Formula, Symmetry, Functional, Result
Ta6AlBi, P4/mmm, DFT (r2SCAN), mean surface energy of the equilibrium morphology 0.55 J/m2; area fraction of the dominant facet family in the Wulff shape 82 %; particle flatness (Wulff model) 8.35; elongation of the equilibrium crystal habit 1; sphericity Ψ of the equilibrium particle shape 0.48
LiMgBN2, I-4m2, DFT (r2SCAN), mean surface energy of the equilibrium morphology 0.97 J/m2; area fraction of the dominant facet family in the Wulff shape 48 %; particle flatness (Wulff model) 1; elongation of the equilibrium crystal habit 1.87; sphericity Ψ of the equilibrium particle shape 0.87; 5 nm particle formation energy -0.984 eV per atom
Li6OTe2, Fm-3m, DFT (r2SCAN), mean surface energy of the equilibrium morphology 0.24 J/m2; particle flatness (Wulff model) 1; elongation of the equilibrium crystal habit 1; 5 nm particle formation energy -1.340 eV per atom
HgIn2SnP4, P-42m, r2SCAN+rVV10, mean surface energy of the equilibrium morphology 0.83 J/m2; area fraction of the dominant facet family in the Wulff shape 32 %; particle flatness (Wulff model) 1; elongation of the equilibrium crystal habit 1.09; sphericity Ψ of the equilibrium particle shape 0.97; 5 nm particle formation energy -0.003 eV per atom